Computed values

optB88-vdW//rev-vdW-DF2 predicts that dissociation of adsorbed CH2C(O)CHC into CH2CCHC* and O* on Al-terminated Ni2Al3(10-11) (remark: not checked against measurements) has a reaction energy at infinite separation of the adsorbed species of -0.67 eV. optB88-vdW//rev-vdW-DF2 predicts that the reaction cyclo[C(CH2CH3)(SiI)CHCHCHCH]* → (EtCp)* + SiI* on Ni/Si-terminated NiSi(010) (axes b < a < c) (remark: the same calculation in rev-vdW-DF2 missed its lab check) has an activation energy from the adsorbed reactant of 1.10 eV. r²SCAN+rVV10 predicts that an O atom (bonded to C, and to Zr of the surface; O-C 1.16 Å, O-surface Zr 2.49 Å; one of 2 alike) of intact adsorbed dicobalt hexacarbonyl tert-butylacetylene on pristine monoclinic ZrO2(-111) (areal coverage of 0.75 per square nanometer) (remark: at best metastable, as a reacted form is lower) has a height above the topmost non-hydrogen atom of the adsorbate-free surface of 1.3 angstrom. r2SCAN meta-GGA predicts that an H atom (of a hydroxyl; nearest O at 0.976 and 1.81 Å; its O has Zn at 1.93 Å (which has 4 O), Zn at 2.08 Å (5 O), Zn at 2.14 Å (5 O)) at interstitial H (charge -1; as a hydroxyl; nearest metals Zn at 2.3 Å, Zn at 2.4 Å, Zn at 2.5 Å, Zn at 2.6 Å and In at 2.8 Å) in amorphous 2:1:3 indium-gallium-zinc oxide (remark: such values missed their lab check, which had only other elements; a learned potential made the glass; metals trap two of the electrons, and in HSE06 such forms are almost never as stable as charge +1; includes a lasting rearrangement of the glass) has a ²H C_Q of 0.256 MHz and a quadrupolar asymmetry of 0.06. LC-ωPBE-D3(BJ)/SMD//B3LYP-D4 gives the aqueous cleavage of the Si-N bond of Si(NH2)3-NHBH2 (a cluster model of SiBN) by HF2⁻ (3 further explicit waters, etchant at 1 mol/L, associative path) (remark: this method missed its lab check; probably overstates the barrier, as another protonated group would leave first; ωB97M-V's Si-N barriers are far below those from measured etch rates) a ΔG‡(25 °C, largest rise from reactants or any earlier minimum, incl. off-path) of 76.9 kJ/mol and a log10 of the reaction rate per bond in 1/s from the Eyring equation at 25 °C with 1 M etchant of -0.7. DFT (PBEsol) predicts that random substitution of silicon by chlorine in titanium disilicide in Fddd (6.2 defects per 100 lattice sites, i.e. 9% of the Si sublattice) has a N(EF) of 0.36 states/(eV atom). rev-vdW-DF2 predicts that Al(N(CH3)2)Cp adsorbed on Al-terminated NiAl(100) (remark: this method missed its lab check; an adsorbate's ring lies on the surface, and has nearly left its metal) has a formation energy taking Al(s), CH4(g), NH3(g) and H2(g) as the reference states of 4.38 eV. r2SCAN meta-GGA gives a freestanding 1.04 nm thick membrane with (111) surface orientation, made of gold dialuminide in Fm-3m (9 atomic layers thick, Al surface and Au subsurface layers on each side, 0.87 Å apart before relaxation) (remark: this method missed its lab check on elements' work functions) a work function of 4.21 eV. TASK on r²SCAN geometries gives diamond:As (Fd-3m host, 0.781% As occupancy of the C sites, 1.4×10²¹ dopants per cm³) (periodic neutral impurities, r2SCAN lattice of the undoped host, spin-orbit coupling neglected) (remark: the same calculation in HSE06 missed its lab check) a computed change in Eg on adding as many electrons to the undoped host in jellium of -0.009 eV, a m*e,opt of the undoped host at matched carrier density with jellium compensation of 0.385 m_e and an unscreened plasma frequency of the undoped host with the same number of electrons in a jellium background of 2.23 eV. DFT-LDA gives a bilayer of BiTeBr (Te-Bi-Br from the bottom) on BiTeBr (Br-Bi-Te from the bottom) sliding from AcB CbA to AcB AcB stacking (sites lettered from the bottom, anions in capitals) (remark: not checked against measurements; the LDA lacks long-range dispersion) an interlayer binding energy (in AcB AcB stacking) of 14.38 meV/Å². PBEsol ΔSCF on r²SCAN+rVV10 geometries gives a surface N atom (bonded to 2 H and Si, and to Co of the adsorbate; donating an H bond to N; level with the adsorbate-free surface's top heavy atom) beside the adsorbed product of the step Co(CO)3(NO) → Co(CO)2(NO)* + CO on β-Si3N4 (0001) with surface densities of 6.0 nm⁻² for NH2 and 6.0 nm⁻² for NH (areal coverage of 0.67 per square nanometer) (remark: its lab check passed, but had no case like this; the product may have lower forms) a N 1s BE (vs. E_vac of the adsorbate-free surface, one-point calibration to experiment) of 402.56 eV and a nitrogen 1s core-electron binding energy shift (ΔCEBE) from the same level in the substrate of 2.00 eV. r²SCAN ΔSCF on r²SCAN+rVV10 geometries predicts that a Cl atom (bonded to 3 Pt of the surface) of reacted Si2Cl6 (split into Cl3Si (on Pt), Cl2Si (on Pt) and Cl (on Pt)) on bare Pt(111) (coverage 0.94 per nm²) (remark: its lab check passed, but had no case like this; other products may be lower) has a Cl 2p3/2 BE (vs. EF, one-point calibration to experiment) of 198.31 eV. r²SCAN on HSE06 geometries predicts that Ga on Si's site next to interstitial K in α-quartz SiO2 in P3221 (charge +1, spin 1/2, about C1 symmetry, nucleus: K with 8 O at 2.42 to 3.07 Å, part of the defect, 3.27 Å from the atom with the most spin) (remark: HSE06, which gave the structure, may spread the hole too far; the isotropic part lacks core polarization) has an isotropic hyperfine constant a_iso of potassium-39 of -0.28 MHz and an anisotropic ³⁹K hyperfine constant b (A∥ = a + 2b) of 0.05 MHz. DD-RSH-CAM predicts that aluminum-site rhenium (Re(Al)) in YAG (yttrium aluminium garnet) (site 16a, first coordination shell 6 × O, average site–O distance 1.92 Å) (remark: spin-orbit coupling matters here, and is left out; less sure for a partly filled d or f shell; the host's gap may be too wide) has a triple donor level (+3/+2) above Ev of 2.12 eV, a triple donor level (+3/+2) below Ec of 5.96 eV, a double donor level (+2/+1) above Ev of 2.95 eV, a double donor level (+2/+1) below Ec of 5.13 eV, a donor level (+1/0) above Ev of 6.15 eV and a donor level (+1/0) below Ec of 1.93 eV. r²SCAN ΔSCF on HSE06 geometries gives an O atom (bonded to 1 Si at 1.66 Å and 2 Hf at 2.01 to 2.36 Å; 5.2 Å from the defect's centre; 1.1 Å into the amorphous HfO2 from the interface) at an O vacancy with added H (charge +3; 0.9 Å into the amorphous HfO2 from the interface) in a stack of amorphous HfO2/amorphous SiO2 heterostructure (remark: atoms' shifts narrowly missed their lab check; one small model of the interface; includes a wider rearrangement of the stack; atoms move off their sites; the passivant doesn't stay bonded at the defect) a ΔEB(O 1s) referenced to the average line position inside the a-HfO2 layer without the defect of 2.14 eV. DD-PBE0 on HSE06 geometries gives the lanthanum–hafnium complex (La(Al)–Hf(Al)) in α-aluminum(III) oxide in R-3c (charge +2, spin 1/2, about C1 symmetry, nucleus: La with 11 O at 2.13 to 3.06 Å, part of the defect, 4.13 Å from the atom with the most spin) a N↑ − N↓ in the atom's Voronoi cell of 0.027 electrons. r2SCAN meta-GGA predicts that the vacancy–magnesium complex (V(Al)–Mg(Al)) in aluminium nitride (spin state with total moment 1 μB for defect charge +1 and 2 μB for defect charge 0, metastable form of the defect at charge 0) (remark: one charge is never the lowest (negative U); the same atoms are lower as another defect; the spin is unsure; may be a broken-symmetry spin state; one charge would lose its carrier to a band; this method missed its lab check) has a donor level (+1/0) above Ev of -0.06 eV and a donor level (+1/0) below Ec of 4.97 eV. DFT (PBEsol) predicts that zinc blende GaN with Be on 8.33% of the cation sites and Si on 8.33% of the cation sites (stress-free, one quasi-random Ga40Be4Si4N48 cell) (remark: not checked against measurements) has a lattice constant a of 4.428 angstrom. r²SCAN+rVV10 gives GaN(0001), with OH on three in four of the top Ga atoms and H2O on the rest, after adsorbing 3.8 HCl per nm² (1.05 nm² cell) (remark: a rebuilt layer, which a real surface needn't reach; from a provisional projection; the polar slab has an unscreened field; the starting surface has a lower form) a bond-averaged ICOHP before surface treatment for the retained back bonds to gallium of a raised surface nitrogen atom binding 2 added H of -5.64 eV and an avg. intact N-Ga back-bond ICOHP (after modification, lifted surface N bonded to 2 added H) of -4.37 eV. rev-vdW-DF2 gives HI on Si-terminated tetragonal MoSi2(112) in the presence of preadsorbed iodine (5.6 × 10¹⁴ atoms/cm²) (periodic surface cell of 1.24 square nanometres) (remark: this method missed its lab check on clean surfaces; the surface itself rearranges; an adsorbed state may be short-lived; the search may have missed a lower arrangement of the layer) a ΔΔE_ads vs. clean surface (positive = weaker binding) of 0.10 eV. HSE06-D3(BJ) on r²SCAN+rVV10 geometries gives a parallel bilayer of CdI2-type ZnBr2 on PtSe2 midway between AbC AbC and AbC BcA stacking (site order bottom to top, uppercase = anion, coherently strained layers) (remark: not checked against measurements; sensitive to the layer spacing, which this method didn't relax) a relative energy with respect to AbC AbC stacking of 21.42 meV per unit cell. r²SCAN+rVV10 predicts that (0001)-oriented wurtzite Ga0.67Sc0.33N between short-circuited nitrogen-terminated ZrN(111) electrodes (8 cation monolayers, alloy ordered with zigzag chains of the minor cation, misfit taken up by straining the rocksalt ZrN, atomically abrupt interfaces, no domain walls, numbering starts at the interface with negative polarization charge) (remark: not checked against measurements; an electrode reconstructed) has an out-of-plane polar shift between the cation and anion sublattices at cation layer 7 of 0.53 angstrom and an out-of-plane polar shift between the cation and anion sublattices at cation layer 8 of 0.54 angstrom. r2SCAN meta-GGA gives an O atom (neighbours Ga at 1.82 Å (which has 4 O), In at 2.16 Å (5 O), In at 2.19 Å (6 O); 3.47 Å from the defect) at an O vacancy with one H 2.3 Å away (charge +1; as H on metal; the missing O was bonded to 1 In, 1 Ga and 1 Zn; the metals nearest to the vacant site are In at 2.1 Å, Zn at 2.4 Å, Ga at 3.3 Å, In at 3.5 Å and Zn at 3.7 Å) in low-density a-InGaZnO4 model with ρ = 5.24 g·cm⁻³ (remark: not checked against measurements; a learned potential made the glass; includes a lasting rearrangement of the glass; without the cell's charged background, about 0.2 eV higher per unit of positive charge; with the core hole its sign may differ) an initial-state O 1s core-level binding energy shift relative to the O average in the defect-free film of -0.26 eV and an initial-state O 1s core-level binding energy shift relative to the same atom in the defect-free structure of -0.61 eV. HSE06 on r²SCAN geometries predicts that a hydroxyl's O at interstitial H (charge +1) in amorphous 2:3:1 indium-gallium-zinc oxide (remark: such values missed their lab check; a learned potential made the glass; some sites aren't minima in HSE06; some sites include a lasting rearrangement of the glass) has a ¹⁷O NQCC magnitude abs(C_Q), averaged over the 6 sites where it is bonded to 3 In of 5.12 MHz, a mean abs(C_Q) of ¹⁷O bonded to 1 In and 1 Ga (9 sites) of 6.48 MHz, a mean abs(C_Q) of ¹⁷O bonded to 1 In and 2 Ga (3 sites) of 4.76 MHz and an average absolute quadrupolar coupling constant C_Q of O-17, 4 sites bonded to 1 In, 1 Ga and 1 Zn of 5.34 MHz. RPBE//rev-vdW-DF2 predicts that CH3O on Rh(111) in the presence of preadsorbed acac (1.3 ligands/nm²) (1.57 nm² cell, acac: acetylacetonate) (remark: the same calculation in rev-vdW-DF2 missed its lab check on clean surfaces; the clean surface's cell may differ in width) has a ΔΔE_ads vs. clean surface (positive = weaker binding) of 0.13 eV. r2SCAN meta-GGA predicts that an O atom (bonded to 1 Ga and 2 Zn; 2.59 Å from the defect) at an O vacancy holding one H (charge -1; as H on metal; the missing O was bonded to 1 In and 2 Zn; nearest metals Zn at 1.6 Å, Zn at 1.8 Å, In at 1.8 Å, Zn at 2.8 Å and In at 2.9 Å) in amorphous 1:1:4 indium-gallium-zinc oxide (remark: not checked against measurements; a learned potential made the glass; metals trap two of the electrons, and in HSE06 such forms are almost never as stable as charge +1; without the cell's charged background, about 0.2 eV higher per unit of positive charge; with the core hole its sign may differ) has an initial-state O 1s core-level binding energy shift relative to the O average in the defect-free film of -0.33 eV and an initial-state O 1s core-level binding energy shift relative to the same atom in the defect-free structure of -0.05 eV. r²SCAN+rVV10 gives a C atom (bonded to 3 H and O) of intact adsorbed MeOH on uncovered (111) face of In2O3 in its bixbyite form (areal coverage of 0.56 per square nanometer) a length of the C–H bond of 1.09 angstrom, a length of the C–O bond of 1.44 angstrom and a height above the topmost non-hydrogen atom of the adsorbate-free surface of 2.2 angstrom. transition-state theory on RPBE-D3(0) on r²SCAN+rVV10 geometries predicts that one Ne atom on free-standing graphene with a divacancy whose 4 rim atoms each carry one H (remark: not checked against measurements; rough, by a factor of ten or more; no tunnelling) has a decadic logarithm of the sheet penetration rate (s⁻¹ per opening, from free gas at 1 bar, 25 °C) of -48.6 and a decadic logarithm of the sheet penetration rate (s⁻¹ per opening, from free gas at 1 bar, 400 °C) of -18.2. DD-RSH-CAM predicts that Hf on Mo's site in 2H-MoS2 in P63/mmc (remark: spin-orbit coupling matters here, and is left out; less sure for a partly filled d or f shell) has a double acceptor level (-1/-2) below Ec of 0.65 eV. PBEsol (partly with r²SCAN force constants) + T-matrix and Boltzmann transport predicts that magnesium-site zirconium (Zr(Mg)) in magnesium monoxide (q = +1, S = 1/2, n_def = 1 × 10²⁰ cm⁻³, no scattering by free electrons or holes) (remark: the same calculation in r2SCAN missed its lab check on dopants that give free carriers; the defect's scattering is probably a little low; leaves out scattering by the defect's spin or reorientation; sensitive to a small gap between the defect's levels) has a decrease in the lattice contribution to the thermal conductivity at 300 K of 29 % and an additional thermal resistivity at 300 K of 7.6 m K/kW. r²SCAN+rVV10 gives an adatom of N on free-standing monolayer GaSe (remark: the same atoms are lower as another defect; not checked against measurements) an E_f(q = 0), N2 gas reference of 3.59 eV. LAK on r²SCAN geometries gives a Zn atom (bonded to 4 O; 2.69 Å from the defect) at interstitial H (charge -1; as a hydroxyl; nearest metals Zn at 2.4 Å, In at 2.5 Å, Zn at 2.7 Å, In at 2.9 Å and In at 3.0 Å) in amorphous 2:1:2 indium-gallium-zinc oxide (remark: such values missed their lab check; a learned potential made the glass; it may ionize in a larger cell; metals trap two of the electrons, and in HSE06 such forms are almost never as stable as charge +1) a ⁶⁷Zn NQCC (C_Q) of -20.3 MHz.